First-principles data

## hydroxylated monoclinic HfO₂ (1̄11) facet with 2.3 terminal OH and 2.3 μ-OH groups per nm², surface O atom (bonded to 2 Hf, and to Hf of the adsorbate; 0.7 Å below the adsorbate-free surface's top heavy atom) beside the adsorbed product of the step (O)2Hf(NEtMe)2* + H2O → (O)2Hf(NEtMe)(OH)* + HNEtMe (earlier: Hf(NEtMe)4 binds at O-H and loses NEtMe as HNEtMe, then the grafted group loses NEtMe as HNEtMe to another O-H), adsorbed at an areal density of 0.76/nm²
r2SCAN+rVV10 results
remark: the product may have lower forms
d_min(O–Hf): 2.10 Å
max. O-Hf bond distance: 2.12 Å
substrate–adsorbate bond distance d(O–Hf): 2.07 Å